compound & space group & system & functional & remark & surface energy [J/m2] \\
\hline
IrS2 & P-3m1 & (0001) surface & r2SCAN & - & 0.07 \\
cubic Mg17Si12(310) surface & I-43m & - & r2SCAN & perhaps lowered by a distortion & 0.46 \\
monoclinic Li3Ca2PN4(001) surface & P2_1/m & - & r2SCAN & - & 1.15 \\
tetragonal SrRh2Bi2(100) surface & P4/nmm & - & r2SCAN+rVV10 & - & 0.84 \\